Calculated properties

A C–O defect pair (C_i–O_i) in 4H-SiC [P6_3mc] (4H polytype, charge +1, Cs symmetry, atom: the defect's C, with 2 C and 1 Si as neighbours) was studied in DFT-r2SCAN, where its on-site force constant along the stiffest axis (all other atoms fixed) equals 68.8 eV/Å², its self-force constant along the middle principal axis with the rest of the lattice frozen equals 35.6 eV/Å² and its minimum principal value of the onsite force-constant tensor Φii (all other atoms clamped) equals 4.44 eV/Å².

C substituting for O (CO) in monoclinic HfO2 [P2_1/c] (charge +3, at a 3-fold site of O, C1 symmetry, atom: the defect's C, with 2 O and 3 Hf as neighbours) was studied in DFT-r2SCAN, where its on-site force constant along the stiffest axis (all other atoms fixed) equals 31.4 eV/Å², its self-force constant along the middle principal axis with the rest of the lattice frozen equals 26.6 eV/Å² and its minimum principal value of the onsite force-constant tensor Φii (all other atoms clamped) equals 10.4 eV/Å².

Within DFT-r2SCAN, Au on Si's site next to interstitial H in diamond cubic Si [Fd-3m] (charge +1, C1 symmetry, atom: the defect's H, with 1 Si and 1 Au as neighbours) (remark: a nearby empty level may soften the modes too much) is found to have an on-site force constant along the stiffest axis (all other atoms fixed) of 8.43 eV/Å², a self-force constant along the middle principal axis with the rest of the lattice frozen of 4.79 eV/Å² and a minimum principal value of the onsite force-constant tensor Φii (all other atoms clamped) of 0.58 eV/Å².

Within DFT-r2SCAN, a C–S defect pair (CSi–SO) in α-quartz SiO2 [P3_221] (charge 0, C1 symmetry, atom: the defect's C, with 3 O and 1 S as neighbours) is found to have an on-site force constant along the stiffest axis (all other atoms fixed) of 41.3 eV/Å², a self-force constant along the middle principal axis with the rest of the lattice frozen of 35.4 eV/Å² and a minimum principal value of the onsite force-constant tensor Φii (all other atoms clamped) of 29.9 eV/Å².

Within DFT-r2SCAN, a Zn–H defect pair (Zn_Al–H_i) in 2H-AlN (charge 0, C3v symmetry, atom: the defect's H, with 1 N and 1 Zn as neighbours) is found to have an on-site force constant along the stiffest axis (all other atoms fixed) of 42.8 eV/Å², a self-force constant along the middle principal axis with the rest of the lattice frozen of 1.14 eV/Å², a minimum principal value of the onsite force-constant tensor Φii (all other atoms clamped) of 1.10 eV/Å² and a harmonic zero-point energy difference (H minus D) of 79 meV.

Zr on Al's site next to interstitial H in alpha-Al2O3 [R-3c] (charge -1, C3 symmetry, atom: the defect's H, with 1 Al, 1 Zr and 2 O as neighbours) was studied in DFT-r2SCAN, where its on-site force constant along the stiffest axis (all other atoms fixed) equals 19.7 eV/Å², its self-force constant along the middle principal axis with the rest of the lattice frozen equals 5.06 eV/Å², its minimum principal value of the onsite force-constant tensor Φii (all other atoms clamped) equals 4.96 eV/Å² and its harmonic zero-point energy difference (H minus D) equals 83 meV.

Within DFT-r2SCAN, C on O's site next to C on O's site in HfZrO4 [Pc] (polar orthorhombic phase, Hf and Zr in alternate (001) planes, charge +2, at a 3-fold site of O, C1 symmetry, atom: one of the defect's two C, with 1 C, 2 Hf and 1 Zr as neighbours) is found to have an on-site force constant along the stiffest axis (all other atoms fixed) of 81.1 eV/Å², a self-force constant along the middle principal axis with the rest of the lattice frozen of 15.0 eV/Å² and a minimum principal value of the onsite force-constant tensor Φii (all other atoms clamped) of 5.37 eV/Å².

Within DFT-r2SCAN, interstitial C in β-Ga2O3 [C2/m] (charge 0, at a 3-fold site of O, C1 symmetry, atom: the defect's C, with 1 O and 2 Ga as neighbours) is found to have an on-site force constant along the stiffest axis (all other atoms fixed) of 62.5 eV/Å², a self-force constant along the middle principal axis with the rest of the lattice frozen of 31.4 eV/Å² and a minimum principal value of the onsite force-constant tensor Φii (all other atoms clamped) of 7.76 eV/Å².